DFT results

PICl6 (space group #113), at 8 GPa; r2SCAN+D3(BJ); median of the optical transition energies: 7.750 eV
Cu7Ag2 (space group #162), +1.5% shear strain between [0001] and [1-100]; r2SCAN; average distance from each atom to its closest neighbor: 2.531 Å; shortest Cu nearest-neighbour distance: 2.472 Å; longest Cu–neighbour distance in the first coordination sphere: 2.697 Å